DFT results

## gaseous CHClBrI, name: bromochloroiodomethane
B2GP-PLYP-D3(BJ)//ωB97X-D3(BJ) results
vertical ionization potential: 9.69 eV

## gaseous GaMe3(OH2), name: aquatrimethylgallium
PBE0-D3(BJ)//ωB97X-D3(BJ) results
remark: not checked against measurements
vertical ionization potential: 8.84 eV
ionization energy (adiabatic): 7.79 eV

## gaseous Ir(acac)(CO)2, name: (acetylacetonato)dicarbonyliridium
r²SCAN-D4//ωB97X-D3(BJ) results
remark: not checked against measurements
vertical ionization potential: 8.16 eV
ionization energy (adiabatic): 8.13 eV
electron affinity (vertical): 0.38 eV
EA (adiabatic): 0.75 eV
vertical photodetachment energy of the anion: 0.89 eV

## gaseous Ta(NMe2)2, name: bis(dimethylamido)tantalum
PBE0-D3(BJ)//ωB97X-D3(BJ) results
remark: not checked against measurements
vertical ionization potential: 5.63 eV
EA (adiabatic): 0.13 eV
vertical photodetachment energy of the anion: 0.34 eV

## gaseous SiF3(NiPr2), name: (diisopropylamino)trifluorosilane
ωB97M-V//ωB97X-D3(BJ) results
remark: not checked against measurements
vertical ionization potential: 9.00 eV
ionization energy (adiabatic): 8.50 eV

## gaseous FeH(CO)3, name: tricarbonylhydridoiron
B2GP-PLYP-D3(BJ)//ωB97X-D3(BJ) results
remark: not checked against measurements
vertical ionization potential: 8.56 eV
ionization energy (adiabatic): 8.37 eV
electron affinity (vertical): 1.26 eV

## gaseous AlMe(iBu), name: isobutyl(methyl)aluminium
B2GP-PLYP-D3(BJ)//ωB97X-D3(BJ) results
remark: not checked against measurements
vertical ionization potential: 6.70 eV
electron affinity (vertical): 0.52 eV
EA (adiabatic): 0.89 eV
vertical photodetachment energy of the anion: 1.14 eV

## gaseous WH, name: tungsten monohydride
PBE0-D3(BJ)//ωB97X-D3(BJ) results
remark: not checked against measurements; includes a large, rough spin-orbit shift
vertical ionization potential: 8.13 eV
ionization energy (adiabatic): 8.12 eV
electron affinity (vertical): 0.73 eV
EA (adiabatic): 0.74 eV
vertical photodetachment energy of the anion: 0.76 eV

## gaseous SnFBr, name: bromofluorotin
r²SCAN-D4//ωB97X-D3(BJ) results
remark: not checked against measurements
vertical ionization potential: 10.10 eV
ionization energy (adiabatic): 9.98 eV
electron affinity (vertical): 1.29 eV
EA (adiabatic): 1.49 eV
vertical photodetachment energy of the anion: 1.60 eV

## gaseous SiCl2(NMe2)2, name: dichlorobis(dimethylamino)silane
r²SCAN-D4//ωB97X-D3(BJ) results
remark: not checked against measurements
vertical ionization potential: 8.15 eV
ionization energy (adiabatic): 7.55 eV

## gaseous Ir(SiH3)(CO)4, name: tetracarbonyl(silyl)iridium
B2GP-PLYP-D3(BJ)//ωB97X-D3(BJ) results
remark: not checked against measurements
vertical ionization potential: 9.24 eV
ionization energy (adiabatic): 7.98 eV
EA (adiabatic): 0.87 eV
vertical photodetachment energy of the anion: 1.94 eV

## gaseous GaCl(NEt2), name: chloro(diethylamido)gallium
r²SCAN-D4//ωB97X-D3(BJ) results
remark: not checked against measurements
vertical ionization potential: 8.16 eV
electron affinity (vertical): 1.50 eV
EA (adiabatic): 2.24 eV
vertical photodetachment energy of the anion: 2.79 eV

## gaseous BMe3, name: trimethylborane
r²SCAN-D4//ωB97X-D3(BJ) results
remark: this method's mean absolute error is over its lab check's limit
vertical ionization potential: 10.39 eV

## gaseous (SiH3)2O, name: disiloxane
B2GP-PLYP-D3(BJ)//ωB97X-D3(BJ) results
remark: not checked against measurements
vertical ionization potential: 11.27 eV
ionization energy (adiabatic): 10.71 eV

## gaseous Cu(acac)(N2), name: (acetylacetonato)(dinitrogen)copper
r²SCAN-D4//ωB97X-D3(BJ) results
remark: not checked against measurements; an electronic state is unsure
vertical ionization potential: 7.70 eV

## gaseous CCl2BrI, name: bromodichloroiodomethane
PBE0-D3(BJ)//ωB97X-D3(BJ) results
vertical ionization potential: 9.52 eV

## gaseous P(OEt)2, name: diethoxophosphorus
CCSD(T)//ωB97X-D3(BJ) results
remark: not checked against measurements
vertical ionization potential: 7.33 eV
ionization energy (adiabatic): 6.21 eV
electron affinity (vertical): 0.29 eV
EA (adiabatic): 0.62 eV
vertical photodetachment energy of the anion: 0.89 eV

## gaseous IrI(CO), name: carbonyliodoiridium
CCSD(T)//ωB97X-D3(BJ) results
remark: not checked against measurements; a ground state's spin is unsure
vertical ionization potential: 8.84 eV
ionization energy (adiabatic): 8.54 eV
EA (adiabatic): 3.45 eV

## gaseous CrO2Cl(NH2), name: amidochlorodioxochromium
ωB97M-V//ωB97X-D3(BJ) results
remark: not checked against measurements; the double hybrid and the other functionals disagree
vertical ionization potential: 10.79 eV
ionization energy (adiabatic): 10.33 eV

## gaseous SnH2Br2, name: dibromodihydridotin
B2GP-PLYP-D3(BJ)//ωB97X-D3(BJ) results
remark: not checked against measurements
vertical ionization potential: 10.49 eV
ionization energy (adiabatic): 9.90 eV
electron affinity (vertical): 0.08 eV
EA (adiabatic): 1.53 eV
vertical photodetachment energy of the anion: 2.99 eV

## gaseous NO, name: nitric oxide
ωB97M-V//ωB97X-D3(BJ) results
remark: not checked against measurements
vertical ionization potential: 9.86 eV
ionization energy (adiabatic): 9.35 eV
vertical photodetachment energy of the anion: 0.63 eV

## gaseous Ga(NEt2)2, name: bis(diethylamido)gallium
ωB97M-V//ωB97X-D3(BJ) results
remark: not checked against measurements
vertical ionization potential: 6.80 eV
ionization energy (adiabatic): 5.58 eV
electron affinity (vertical): 0.97 eV
EA (adiabatic): 1.65 eV
vertical photodetachment energy of the anion: 2.00 eV

## gaseous XeF2, name: xenon difluoride
PBE0-D3(BJ)//ωB97X-D3(BJ) results
remark: not checked against measurements
vertical ionization potential: 12.23 eV
ionization energy (adiabatic): 12.20 eV
electron affinity (vertical): 0.64 eV
EA (adiabatic): 2.69 eV
vertical photodetachment energy of the anion: 4.15 eV

## gaseous Mo(NtBu)2Br2, name: dibromobis(tert-butylimido)molybdenum
r²SCAN-D4//ωB97X-D3(BJ) results
remark: not checked against measurements
vertical ionization potential: 8.32 eV
ionization energy (adiabatic): 7.76 eV
electron affinity (vertical): 0.92 eV
EA (adiabatic): 1.64 eV
vertical photodetachment energy of the anion: 2.00 eV

## gaseous GeHFCl2, name: dichlorofluorogermane
CCSD(T)//ωB97X-D3(BJ) results
vertical ionization potential: 12.22 eV

## gaseous Te(vinyl)Cl, name: chloro(vinyl)tellurium
CCSD(T)//ωB97X-D3(BJ) results
remark: not checked against measurements
vertical ionization potential: 8.29 eV
ionization energy (adiabatic): 8.26 eV
electron affinity (vertical): 0.52 eV
EA (adiabatic): 1.58 eV
vertical photodetachment energy of the anion: 2.55 eV

## gaseous SeCl(SH), name: chloro(sulfanyl)selenium
CCSD(T)//ωB97X-D3(BJ) results
remark: not checked against measurements
vertical ionization potential: 9.34 eV
ionization energy (adiabatic): 8.98 eV
electron affinity (vertical): 0.38 eV
EA (adiabatic): 1.80 eV

## gaseous MnH(CO), name: carbonylhydridomanganese
r²SCAN-D4//ωB97X-D3(BJ) results
remark: not checked against measurements
vertical ionization potential: 7.63 eV
ionization energy (adiabatic): 7.15 eV
electron affinity (vertical): 0.74 eV
EA (adiabatic): 0.65 eV
vertical photodetachment energy of the anion: 0.65 eV

## gaseous GeMe2F, name: fluorodimethylgermanium
ωB97M-V//ωB97X-D3(BJ) results
remark: not checked against measurements
vertical ionization potential: 8.13 eV
ionization energy (adiabatic): 6.99 eV
electron affinity (vertical): 1.02 eV
EA (adiabatic): 1.77 eV
vertical photodetachment energy of the anion: 2.25 eV

## gaseous Ru(acac)(cod), name: (acetylacetonato)(1,5-cyclooctadiene)ruthenium
PBE0-D3(BJ)//ωB97X-D3(BJ) results
remark: not checked against measurements
vertical ionization potential: 6.61 eV
ionization energy (adiabatic): 6.36 eV
electron affinity (vertical): 0.88 eV
EA (adiabatic): 1.02 eV
vertical photodetachment energy of the anion: 1.08 eV

## gaseous IrCp(CNMe), name: (cyclopentadienyl)(methyl isocyanide)iridium
r²SCAN-D4//ωB97X-D3(BJ) results
remark: not checked against measurements; a ground state's spin is unsure
vertical ionization potential: 6.29 eV
ionization energy (adiabatic): 6.16 eV
electron affinity (vertical): 0.58 eV
EA (adiabatic): 1.46 eV

## gaseous V(SH)2, name: bis(sulfanyl)vanadium
B2GP-PLYP-D3(BJ)//ωB97X-D3(BJ) results
remark: not checked against measurements
vertical ionization potential: 8.75 eV
electron affinity (vertical): 1.55 eV
EA (adiabatic): 1.62 eV
vertical photodetachment energy of the anion: 1.69 eV